DFT results

According to LAK, orthorhombic RuTiSi (Pnma, orthorhombic) (at the r2SCAN equilibrium geometry, lattice constants ordered b < a < c) has a specific Sharvin conductance, (111) plane of 0.108 ×10¹⁵ S/m².
At the LAK level, SrAg2 (Imma) (r2SCAN structure, axes a < b < c) shows a specific Sharvin conductance, (001) plane of 0.389 ×10¹⁵ S/m², a specific Sharvin conductance, (100) plane of 0.424 ×10¹⁵ S/m², a specific Sharvin conductance, (010) plane of 0.338 ×10¹⁵ S/m², a specific Sharvin conductance, (110) plane of 0.432 ×10¹⁵ S/m², a specific Sharvin conductance, (101) plane of 0.423 ×10¹⁵ S/m² and a specific Sharvin conductance, (011) plane of 0.369 ×10¹⁵ S/m².
At the r2SCAN level, γ-ZrH (after r2SCAN structural relaxation) shows a specific Sharvin conductance, (001) plane of 0.718 ×10¹⁵ S/m², a specific Sharvin conductance, (100) plane of 0.401 ×10¹⁵ S/m², a specific Sharvin conductance, (110) plane of 0.403 ×10¹⁵ S/m², a specific Sharvin conductance, (101) plane of 0.543 ×10¹⁵ S/m² and a specific Sharvin conductance, (111) plane of 0.499 ×10¹⁵ S/m².
According to LAK, hexagonal Ga2Sr (P6/mmm, hexagonal) (after r2SCAN structural relaxation) has a specific Sharvin conductance, (0001) plane of 0.227 ×10¹⁵ S/m², a specific Sharvin conductance, (10-10) plane of 0.400 ×10¹⁵ S/m², a specific Sharvin conductance, (11-20) plane of 0.397 ×10¹⁵ S/m² and a specific Sharvin conductance, (10-11) plane of 0.350 ×10¹⁵ S/m².
At the r2SCAN + spin-orbit coupling level, Zr3Ga5 (Cmcm) (r2SCAN structure, axes b < a < c) shows a specific Sharvin conductance, (001) plane of 0.345 ×10¹⁵ S/m², a specific Sharvin conductance, (100) plane of 0.310 ×10¹⁵ S/m², a specific Sharvin conductance, (010) plane of 0.308 ×10¹⁵ S/m², a specific Sharvin conductance, (110) plane of 0.310 ×10¹⁵ S/m², a specific Sharvin conductance, (101) plane of 0.330 ×10¹⁵ S/m² and a specific Sharvin conductance, (011) plane of 0.330 ×10¹⁵ S/m².
At the PBEsol level, Heusler GaVNi2 (after r2SCAN structural relaxation) (remark: the lattice has imaginary phonons at 295 K in one or more functionals) shows a specific Sharvin conductance, (001) plane of 0.664 ×10¹⁵ S/m², a specific Sharvin conductance, (110) plane of 0.680 ×10¹⁵ S/m² and a specific Sharvin conductance, (111) plane of 0.701 ×10¹⁵ S/m².
According to r2SCAN + spin-orbit coupling, γ-MoC (P-6m2) (r2SCAN structure) has a specific Sharvin conductance, (0001) plane of 0.336 ×10¹⁵ S/m², a specific Sharvin conductance, (10-10) plane of 0.435 ×10¹⁵ S/m², a specific Sharvin conductance, (11-20) plane of 0.438 ×10¹⁵ S/m² and a specific Sharvin conductance, (10-11) plane of 0.439 ×10¹⁵ S/m².
At the PBEsol level, hexagonal Ta5N6 (P63/mcm, hexagonal) (after r2SCAN structural relaxation) shows a specific Sharvin conductance, (0001) plane of 0.495 ×10¹⁵ S/m², a specific Sharvin conductance, (10-10) plane of 0.371 ×10¹⁵ S/m², a specific Sharvin conductance, (11-20) plane of 0.369 ×10¹⁵ S/m² and a specific Sharvin conductance, (10-11) plane of 0.410 ×10¹⁵ S/m².
According to TASK, hexagonal Ir3Mo (P63/mmc, hexagonal) (remark: not checked against measurements) has a specific Sharvin conductance, (0001) plane of 0.789 ×10¹⁵ S/m², a specific Sharvin conductance, (10-10) plane of 0.774 ×10¹⁵ S/m², a specific Sharvin conductance, (11-20) plane of 0.770 ×10¹⁵ S/m², a specific Sharvin conductance, (10-11) plane of 0.871 ×10¹⁵ S/m² and an orientation-averaged ballistic conductance per unit area of 0.830 ×10¹⁵ S/m².
At the LAK level, hexagonal SnGaCa (P63/mmc, hexagonal) (after r2SCAN structural relaxation) shows a specific Sharvin conductance, (0001) plane of 0.0747 ×10¹⁵ S/m², a specific Sharvin conductance, (10-10) plane of 0.0725 ×10¹⁵ S/m², a specific Sharvin conductance, (11-20) plane of 0.0705 ×10¹⁵ S/m² and a specific Sharvin conductance, (10-11) plane of 0.0734 ×10¹⁵ S/m².
According to PBEsol, FeB-type TiSi (Pnma) (r2SCAN structure, axes b < c < a) has a specific Sharvin conductance, (111) plane of 0.253 ×10¹⁵ S/m².
At the HSE06 level, RhAs (Pnma) (r2SCAN structure, axes b < a < c) shows a specific Sharvin conductance, (111) plane of 0.358 ×10¹⁵ S/m².